{"compound": "bare Co(0001)", "system": "surface Co atom (bonded to 9 Co, and to 2 F of the adsorbate; 0.1 Å above the adsorbate-free surface's top heavy atom) beside the adsorbed product of the step WF5* → WF4* + F* (earlier: WF6 dissociates at its bond to F), coverage 1.19 per nm²", "method": "PBEsol ΔSCF on r2SCAN+rVV10 geometries", "remark": "its lab check passed, but had no case like this; its calibration, in a metal, may not carry over; the product may have lower forms; about the mean of a spin-split line", "BE(Co 2p3/2) relative to the Fermi edge with single-line experimental calibration [eV]": 778.20}